Computed values

amorphous InGaZnO4 (cooled at 3 K/ps), O atom (bonded to 1 In, 2 Ga and 1 Zn; 2.86 Å from the defect) at an O vacancy holding one H (charge +1; as H on metal; the missing O was bonded to 3 In; nearest metals In at 2.1 Å, In at 2.1 Å, In at 2.2 Å, Zn at 2.9 Å and Ga at 3.4 Å) by HSE06 on r²SCAN geometries (remark: such values missed their lab check; a learned potential made the glass; the sign means little, as η is near 1) → C_Q (e²qQ/h) of ¹⁷O 3.21 MHz